When triclinic Cs3LiTi7O16 (P1) is calculated with r2SCAN with spin–orbit coupling, the r²SCAN energy gap with spin-orbit interaction is 3.35 eV.
We ran r2SCAN with spin–orbit coupling on cubic K2PdHgH6 (Fm-3m) and found that its r²SCAN energy gap with spin-orbit interaction is 1.08 eV.
When trigonal HgAs2 (P-3m1) is calculated with r2SCAN with spin–orbit coupling, the r²SCAN energy gap with spin-orbit interaction is 0.18 eV.
When CaCl2·4H2O (P21/c) is calculated with r2SCAN with spin–orbit coupling, the r²SCAN energy gap with spin-orbit interaction is 5.99 eV.